DFT results

Q: What does PBE+D3(BJ) give for a 2D sheet of trigonal ordered In₀.₅Ga₀.₅S (space group P3̄m1) (4L)?
A: The cleavage energy is 0.3 J/m2.

Q: What does PBE+D3(BJ) give for a 2D sheet of monoclinic MoS₁₀Ta₄ (space group Cm) (1-layer)?
A: The cleavage energy is 0.6 J/m2.

Q: What does PBE+D3(BJ) give for a 2D sheet of rhombohedral ordered PtS₀.₅Te₀.₅ (space group R3m) (2L)?
A: The cleavage energy is 1.0 J/m2.

Task: estimate the PBE+D3(BJ) result for a 2D sheet of monoclinic Al₂GaInSe₃Te (space group Cm) (2L).
Answer: cleavage energy 0.3 J/m2

Task: estimate the LDA result for a 2D sheet of rhombohedral Bi₂SeTe₂ (space group R3̄m) (2L).
Answer: cleavage energy 0.3 J/m2

Q: What does MACE-MPA-0+D3(BJ) (machine-learned potential) give for a sheet of BiSb5Te9 (space group Cm) (1 layer)?
A: The cleavage energy is 0.5 J/m2.

Task: estimate the SevenNet-l3i5+D3(BJ) (machine-learned potential) result for a 2D sheet of monoclinic Ge₂P₃Si (space group Cm) (1-layer).
Answer: cleavage energy 0.5 J/m2

Q: What does PET-MAD-S 1.6+D3(BJ) (machine-learned potential) give for a 2D sheet of rhombohedral Bi₂Te₃ (space group R3̄m) (1-layer)?
A: The cleavage energy is 0.3 J/m2.